Relaxed structures from a DFT study of N on As's site at the B core of the 90° Shockley partial in BAs (F-43m)

They can include metastable forms and reference structures, such as a clean host or a free molecule. Learned potentials proposed many of the starting structures, and made any amorphous part.

The defect in the dipole's cell (As287B288N, charge -2), relaxed in r2SCAN:
576
Lattice="16.5858 -16.6472 0.0114 18.557 16.6472 -0.0169 0 0 13.5337" pbc="T T T"
As 17.346 -14.204 0.038
B 19.256 -13.495 0.032
As 13.294 -11.445 0.021
As 19.168 -11.423 0.023
B 15.247 -10.738 0.024
B 21.085 -10.706 0.012
As 9.28 -8.69 0.014
As 15.209 -8.656 0.018
As 21.052 -8.649 0.012
B 17.168 -7.965 0.019
As 17.185 -5.888 0.018
As 22.991 -5.906 0.008
B 24.935 -5.25 0.018
B 7.255 -5.174 0.01
B 13.262 -5.176 0.011
B 19.147 -5.199 0.016
As 24.963 -3.207 0.017
As 30.65 -3.212 0.003
As 7.187 -3.081 0.002
As 13.339 -3.088 0.012
As 19.23 -3.125 0.018
B 26.906 -2.591 0.031
B 3.211 -2.434 0.033
B 15.353 -2.415 0.015
B 21.196 -2.438 0.011
As 21.383 -0.365 0.011
As 32.371 -0.37 0.018
As 15.565 -0.339 0.029
B 17.552 0.349 0.019
B 30.426 0.301 0.018
B 6.749 0.404 0.045
As 17.776 2.422 0.015
As 30.002 2.369 0.02
B 19.771 3.113 0.015
B 31.946 3.125 0.018
As 14.063 5.235 0.005
As 19.881 5.189 0.012
B 27.838 5.831 -0.003
B 16.01 5.904 0.009
B 21.867 5.87 0.011
As 10.255 8.011 -0.005
As 16.047 7.965 0.008
As 21.9 7.956 0.008
B 23.872 8.648 0.005
B 12.196 8.655 0.001
B 17.989 8.659 0.007
As 12.189 10.688 0.002
As 17.973 10.73 0.008
As 23.856 10.746 0.003
B 14.11 11.386 -0.004
B 19.911 11.429 0.008
As 19.836 13.505 0.013
B 15.951 14.185 0.005
As 2.995 -0.341 0.084
B 1.011 0.355 0.061
As 27.137 -0.588 0.164
B 11.596 0.573 0.278
B 9.955 0.575 0.946
As 9.337 2.552 1.438
B 10.277 -5.123 1.646
As 10.3 -3 1.585
As 29.431 -0.536 1.586
B 7.381 5.968 1.641
As 14.418 -14.215 1.723
B 16.345 -13.5 1.724
As 16.247 -11.428 1.715
As 22.063 -11.396 1.691
B 12.259 -10.786 1.709
B 18.184 -10.731 1.713
As 12.239 -8.675 1.701
As 18.146 -8.659 1.71
As 23.942 -8.645 1.679
B 8.289 -7.97 1.705
B 14.215 -7.97 1.711
B 20.088 -7.962 1.706
B 25.878 -7.985 1.698
As 25.873 -5.96 1.702
As 14.231 -5.875 1.71
As 20.102 -5.896 1.707
As 8.289 -5.844 1.696
B 27.809 -5.319 1.714
B 16.214 -5.194 1.711
B 22.049 -5.21 1.703
As 27.807 -3.301 1.726
As 4.245 -3.103 1.722
As 16.294 -3.113 1.716
As 22.117 -3.143 1.704
B 29.698 -2.56 1.69
B 24.07 -2.48 1.709
B 6.202 -2.361 1.727
B 18.284 -2.426 1.712
B 12.382 -2.347 1.681
As 18.466 -0.351 1.721
As 24.21 -0.395 1.691
B 20.459 0.336 1.71
B 26.197 0.28 1.74
B 33.246 0.347 1.717
B 14.679 0.369 1.726
As 26.734 2.303 1.712
As 14.858 2.446 1.689
As 20.727 2.406 1.706
As 3.691 2.458 1.694
B 28.873 2.973 1.698
B 16.833 3.126 1.699
B 22.769 3.072 1.702
B 5.589 3.199 1.656
B 11.177 3.306 1.685
As 28.829 5.11 1.692
As 16.954 5.198 1.701
As 22.85 5.16 1.7
As 11.201 5.316 1.688
B 24.856 5.822 1.696
B 13.137 5.941 1.696
B 18.919 5.89 1.702
As 24.875 7.945 1.693
As 13.157 7.979 1.695
As 18.96 7.966 1.7
B 15.087 8.662 1.699
B 20.92 8.661 1.699
As 15.07 10.718 1.698
As 20.907 10.745 1.7
B 16.992 11.422 1.699
B 22.863 11.454 1.697
As 16.919 13.49 1.699
B 18.83 14.2 1.703
As 18.624 16.292 1.717
As 12.717 -0.274 1.758
B 3.983 0.377 1.772
As 6.052 -0.258 1.855
As 9.832 -0.231 3.005
B 8.36 3.28 3.22
B 9.399 -2.294 3.286
As 8.34 5.299 3.313
As 17.354 -14.204 3.411
B 19.275 -13.493 3.405
As 13.287 -11.452 3.402
As 19.168 -11.428 3.403
B 15.243 -10.745 3.405
B 21.088 -10.725 3.395
As 9.279 -8.688 3.395
As 15.209 -8.662 3.402
As 21.049 -8.666 3.395
B 11.249 -7.955 3.386
B 17.168 -7.97 3.402
B 22.979 -7.98 3.382
As 17.185 -5.892 3.401
As 22.978 -5.936 3.391
As 11.256 -5.834 3.369
B 24.914 -5.294 3.389
B 13.251 -5.158 3.401
B 19.147 -5.203 3.4
B 7.306 -5.113 3.397
As 24.938 -3.268 3.393
As 30.628 -3.194 3.407
As 13.305 -3.061 3.408
As 19.228 -3.128 3.401
As 7.296 -2.975 3.391
B 26.852 -2.599 3.404
B 3.198 -2.432 3.406
B 15.334 -2.405 3.409
B 21.194 -2.442 3.4
As 21.376 -0.367 3.412
As 32.28 -0.377 3.373
As 2.976 -0.338 3.425
As 15.536 -0.329 3.445
B 23.361 0.291 3.419
B 30.266 0.297 3.36
B 0.991 0.355 3.414
B 11.776 0.403 3.431
B 17.536 0.351 3.423
As 17.772 2.424 3.396
As 23.712 2.355 3.42
As 29.973 2.373 3.381
As 12.016 2.488 3.37
As 6.488 2.56 3.388
B 25.809 3.003 3.425
B 13.964 3.144 3.392
B 19.768 3.115 3.393
B 31.932 3.115 3.387
As 25.839 5.12 3.407
As 14.058 5.21 3.387
As 19.883 5.193 3.392
B 27.837 5.833 3.388
B 16.006 5.894 3.393
B 21.872 5.877 3.389
B 10.256 5.973 3.376
As 10.253 7.997 3.384
As 16.043 7.96 3.39
As 21.909 7.967 3.387
B 12.195 8.643 3.389
B 17.985 8.657 3.392
B 23.887 8.667 3.383
As 12.185 10.675 3.393
As 17.968 10.73 3.39
As 23.885 10.78 3.382
B 14.097 11.395 3.393
B 19.906 11.429 3.39
As 19.827 13.505 3.39
B 15.933 14.187 3.387
As 26.62 -0.585 3.513
B 6.931 0.566 3.688
B 8.57 0.562 4.395
As 9.196 2.523 4.931
As 10.288 -3.005 5.037
B 7.385 5.943 5.042
As 14.4 -14.22 5.105
B 16.346 -13.512 5.107
As 16.243 -11.437 5.1
As 22.052 -11.394 5.099
B 12.28 -10.753 5.091
B 18.184 -10.742 5.099
As 12.252 -8.657 5.081
As 18.142 -8.668 5.095
As 23.943 -8.661 5.072
B 8.286 -7.973 5.088
B 14.222 -7.96 5.09
B 20.084 -7.979 5.092
B 25.876 -7.986 5.084
As 25.868 -5.957 5.087
As 14.237 -5.871 5.088
As 20.093 -5.913 5.092
As 8.288 -5.85 5.084
B 27.804 -5.303 5.089
B 16.219 -5.192 5.092
B 22.036 -5.239 5.087
B 10.271 -5.126 5.066
As 27.782 -3.272 5.088
As 22.093 -3.181 5.091
As 4.223 -3.124 5.087
As 16.301 -3.113 5.094
B 24.036 -2.563 5.09
B 29.644 -2.497 5.09
B 6.157 -2.37 5.081
B 18.289 -2.425 5.093
B 12.333 -2.345 5.122
As 24.28 -0.541 5.094
As 29.437 -0.412 5.091
As 18.477 -0.348 5.101
B 20.453 0.343 5.094
B 27.507 0.301 5.085
B 33.182 0.341 5.097
B 3.854 0.371 5.127
B 14.564 0.374 5.149
As 26.975 2.34 5.085
As 14.871 2.442 5.096
As 20.709 2.414 5.091
As 3.658 2.46 5.096
B 16.843 3.121 5.091
B 22.734 3.092 5.088
B 28.946 3.081 5.084
B 5.541 3.211 5.097
B 11.128 3.181 5.061
As 11.175 5.241 5.065
As 16.954 5.196 5.086
As 22.839 5.174 5.084
As 28.876 5.167 5.079
B 13.12 5.902 5.078
B 18.92 5.886 5.085
B 24.84 5.851 5.081
As 13.146 7.95 5.077
As 18.959 7.962 5.082
As 24.868 7.957 5.077
B 15.081 8.647 5.081
B 20.919 8.654 5.081
As 15.066 10.706 5.08
As 20.902 10.736 5.078
B 16.987 11.423 5.081
B 22.854 11.44 5.075
As 16.914 13.497 5.082
B 18.831 14.202 5.084
As 18.613 16.292 5.093
As 5.804 -0.286 5.166
As 12.488 -0.255 5.234
As 8.678 -0.267 6.396
B 9.129 -2.329 6.662
As 26.608 -0.585 6.654
B 25.808 3.003 6.745
B 8.362 3.242 6.713
As 8.335 5.271 6.738
As 17.358 -14.206 6.807
B 19.281 -13.498 6.812
As 13.286 -11.45 6.788
As 19.172 -11.43 6.796
B 15.243 -10.744 6.791
B 21.09 -10.721 6.795
As 9.279 -8.688 6.782
As 15.207 -8.659 6.785
As 21.05 -8.666 6.788
B 11.254 -7.966 6.771
B 17.167 -7.968 6.786
B 22.982 -7.988 6.774
As 11.268 -5.856 6.752
As 17.182 -5.89 6.786
As 22.981 -5.941 6.778
B 24.914 -5.295 6.785
B 7.253 -5.175 6.775
B 13.261 -5.172 6.78
B 19.145 -5.202 6.784
As 24.937 -3.27 6.785
As 30.627 -3.197 6.774
As 7.187 -3.083 6.768
As 13.335 -3.082 6.782
As 19.225 -3.127 6.787
B 26.851 -2.599 6.771
B 3.212 -2.432 6.793
B 15.35 -2.411 6.786
B 21.191 -2.441 6.781
As 21.371 -0.366 6.777
As 32.278 -0.378 6.817
As 2.989 -0.34 6.832
As 15.559 -0.334 6.8
B 17.546 0.35 6.79
B 23.355 0.29 6.764
B 30.263 0.298 6.822
B 0.998 0.353 6.811
B 6.748 0.392 6.839
As 17.768 2.423 6.791
As 23.711 2.355 6.756
As 29.973 2.373 6.791
As 6.512 2.484 6.787
As 12.054 2.561 6.795
B 19.765 3.114 6.788
B 31.932 3.116 6.784
B 13.987 3.181 6.78
As 25.839 5.12 6.756
As 14.069 5.231 6.778
As 19.879 5.189 6.78
B 27.836 5.834 6.768
B 16.012 5.906 6.776
B 21.866 5.87 6.779
B 10.254 5.95 6.759
As 10.252 7.983 6.76
As 16.048 7.967 6.773
As 21.9 7.956 6.775
B 12.193 8.636 6.765
B 23.871 8.647 6.772
B 17.989 8.661 6.772
As 12.183 10.67 6.762
As 17.972 10.733 6.771
As 23.856 10.744 6.768
B 14.096 11.392 6.765
B 19.91 11.431 6.771
As 19.835 13.507 6.774
B 15.931 14.185 6.775
B 11.611 0.572 7.051
B 9.967 0.568 7.726
B 10.274 -5.128 8.419
As 27.806 -3.301 8.45
As 10.293 -3.006 8.356
B 26.197 0.279 8.432
As 9.335 2.512 8.395
B 7.395 5.934 8.447
As 14.42 -14.216 8.485
B 16.347 -13.502 8.488
As 16.248 -11.429 8.482
As 22.073 -11.413 8.486
B 12.259 -10.786 8.478
B 18.185 -10.732 8.482
As 12.238 -8.675 8.468
As 18.147 -8.66 8.477
As 23.949 -8.666 8.466
B 8.287 -7.972 8.474
B 14.214 -7.97 8.477
B 20.088 -7.963 8.476
B 25.879 -7.991 8.467
As 25.873 -5.965 8.469
As 14.231 -5.875 8.477
As 20.102 -5.896 8.476
As 8.285 -5.846 8.463
B 27.808 -5.321 8.462
B 16.214 -5.193 8.479
B 22.049 -5.212 8.468
As 4.235 -3.113 8.487
As 16.294 -3.112 8.484
As 22.117 -3.144 8.473
B 29.699 -2.563 8.491
B 24.07 -2.481 8.468
B 6.19 -2.377 8.493
B 18.283 -2.426 8.482
B 12.378 -2.344 8.459
As 18.464 -0.35 8.489
As 24.21 -0.395 8.49
As 12.718 -0.266 8.543
B 20.457 0.336 8.484
B 33.246 0.346 8.473
B 3.957 0.368 8.537
B 14.679 0.371 8.507
As 26.734 2.303 8.458
As 14.849 2.448 8.495
As 20.726 2.406 8.475
As 3.699 2.452 8.509
B 28.873 2.973 8.471
B 16.827 3.127 8.488
B 22.768 3.072 8.474
B 5.61 3.176 8.513
B 11.172 3.305 8.456
As 28.829 5.11 8.466
As 16.951 5.198 8.472
As 22.849 5.16 8.468
As 11.199 5.314 8.47
B 24.855 5.822 8.467
B 13.136 5.94 8.466
B 18.917 5.889 8.47
As 24.874 7.943 8.462
As 13.156 7.977 8.463
As 18.958 7.965 8.466
B 15.087 8.661 8.463
B 20.918 8.658 8.465
As 15.07 10.717 8.461
As 20.904 10.741 8.464
B 16.992 11.421 8.462
B 22.858 11.448 8.462
As 16.919 13.489 8.462
B 18.83 14.199 8.462
As 18.624 16.291 8.467
As 29.436 -0.538 8.599
As 5.996 -0.284 8.605
As 9.869 -0.242 9.732
As 27.144 -0.588 10.005
B 22.986 -7.959 10.15
As 11.256 -5.838 10.137
B 26.906 -2.591 10.145
B 9.379 -2.322 10.07
As 8.369 5.273 10.14
As 17.348 -14.204 10.179
B 19.261 -13.493 10.185
As 13.294 -11.448 10.169
As 19.169 -11.424 10.174
B 15.247 -10.74 10.171
B 21.091 -10.719 10.17
As 9.278 -8.69 10.164
As 15.211 -8.659 10.167
As 21.055 -8.656 10.164
B 11.249 -7.958 10.155
B 17.169 -7.966 10.168
As 17.187 -5.89 10.167
As 22.992 -5.91 10.156
B 24.935 -5.253 10.154
B 13.251 -5.161 10.168
B 19.148 -5.198 10.167
B 7.3 -5.123 10.165
As 24.963 -3.208 10.16
As 30.652 -3.212 10.179
As 13.306 -3.064 10.177
As 19.233 -3.125 10.169
As 7.276 -2.989 10.164
B 3.193 -2.44 10.172
B 15.336 -2.407 10.179
B 21.198 -2.438 10.169
As 21.386 -0.365 10.177
As 32.376 -0.37 10.173
As 2.967 -0.347 10.186
As 15.538 -0.332 10.219
B 23.367 0.284 10.213
B 30.43 0.3 10.166
B 0.997 0.354 10.17
B 11.771 0.421 10.224
B 17.539 0.351 10.194
As 23.718 2.349 10.186
As 17.776 2.424 10.171
As 30.003 2.368 10.151
As 11.91 2.508 10.196
B 25.815 2.985 10.188
B 19.772 3.115 10.164
B 31.946 3.123 10.153
B 13.9 3.151 10.197
As 25.843 5.109 10.175
As 14.047 5.214 10.163
As 19.883 5.192 10.16
B 27.838 5.831 10.159
B 16 5.89 10.161
B 21.871 5.875 10.157
B 10.261 6.001 10.155
As 10.256 8.016 10.152
As 16.04 7.957 10.156
As 21.907 7.965 10.155
B 12.197 8.657 10.154
B 17.984 8.653 10.157
B 23.885 8.663 10.152
As 12.19 10.689 10.153
As 17.968 10.725 10.155
As 23.878 10.774 10.15
B 14.111 11.386 10.163
B 19.904 11.424 10.155
As 19.825 13.5 10.154
B 15.953 14.185 10.158
As 6.597 2.524 10.26
B 6.851 0.463 10.415
B 8.536 3.214 10.468
B 8.425 0.209 11.002
As 12.254 -8.659 11.848
As 23.942 -8.629 11.838
B 10.27 -5.134 11.834
As 10.29 -3.013 11.807
N 9.266 2.948 11.798
B 10.786 3.219 11.831
As 28.881 5.159 11.845
As 11.17 5.276 11.84
B 24.843 5.844 11.848
B 13.116 5.918 11.849
B 7.385 5.985 11.81
As 13.146 7.964 11.845
As 18.957 7.96 11.849
As 24.869 7.953 11.845
B 15.085 8.645 11.848
B 20.916 8.651 11.848
As 15.076 10.697 11.847
As 20.898 10.731 11.846
B 16.995 11.418 11.848
B 22.848 11.432 11.843
As 16.93 13.49 11.85
As 14.415 -14.218 11.872
B 16.345 -13.504 11.873
As 16.246 -11.43 11.866
As 22.06 -11.395 11.861
B 12.284 -10.755 11.858
B 18.183 -10.732 11.864
As 18.144 -8.66 11.86
B 8.286 -7.975 11.855
B 14.223 -7.961 11.856
B 20.085 -7.964 11.855
B 25.879 -7.96 11.851
As 8.286 -5.853 11.853
As 14.239 -5.874 11.854
As 20.1 -5.901 11.856
As 25.879 -5.928 11.854
B 27.818 -5.285 11.855
B 16.22 -5.193 11.858
B 22.043 -5.217 11.851
As 27.815 -3.253 11.855
As 22.117 -3.161 11.856
As 4.21 -3.136 11.858
As 16.304 -3.116 11.86
B 24.054 -2.494 11.856
B 29.69 -2.498 11.857
B 6.137 -2.387 11.858
B 18.291 -2.425 11.859
B 12.334 -2.349 11.887
As 24.362 -0.474 11.859
As 18.484 -0.35 11.868
As 29.581 -0.396 11.858
As 5.762 -0.311 11.949
B 20.46 0.341 11.861
B 27.582 0.273 11.853
B 33.283 0.347 11.866
B 3.827 0.366 11.897
B 14.561 0.372 11.918
As 26.987 2.308 11.852
As 14.854 2.443 11.863
As 20.719 2.412 11.857
As 3.646 2.456 11.868
B 16.835 3.121 11.857
B 22.744 3.091 11.854
B 28.957 3.068 11.851
B 5.53 3.191 11.867
As 16.951 5.195 11.853
As 22.841 5.171 11.851
B 18.918 5.884 11.852
B 18.843 14.2 11.852
As 18.664 16.296 11.863
As 12.485 -0.259 12.01
As 8.665 -0.24 13.106
B 8.533 3.252 13.145
B 9.132 -2.324 13.413
B 11.255 -7.969 13.536
B 22.983 -7.952 13.533
As 11.27 -5.86 13.519
B 23.365 0.284 13.503
As 23.718 2.35 13.524
As 6.602 2.5 13.476
As 11.973 2.571 13.512
B 25.815 2.985 13.516
B 13.938 3.186 13.518
As 25.843 5.11 13.521
As 8.345 5.296 13.474
B 10.254 5.992 13.522
